First-principles data

Compound, Symmetry, Case, Functional, Remark, ⁹¹Zr isotropic hyperfine coupling constant [MHz]
m-ZrO₂, -, "point defect Oᵢ, charge -1, spin 1/2, about C1 symmetry, nucleus: Zr with 8 O at 2.06 to 2.37 Å, 2.36 Å from the atom with the most spin", DD-PBE0 on HSE06 geometries, this charge is never the stable one; the isotropic part is numerically unsure by about 3 MHz; the isotropic part lacks core polarization, 3.87
monoclinic HfZrO₄, "Pc, monoclinic", "point defect V_O, polar orthorhombic phase, Hf and Zr in alternate (001) planes, charge -1, spin 1/2, on the O site with 2 Hf and 2 Zr at a mean 2.19 Å, about C1 symmetry, nucleus: Zr with 6 O at 2.10 to 2.26 Å, 3.33 Å from the atom with the most spin", HSE06, "hardly checked against measurements for such a metal; much of the isotropic part may be the PAW potential's error; the isotropic part is numerically unsure by about 3 MHz; the orbital term is left out, and may be large; the isotropic part lacks core polarization", 27.6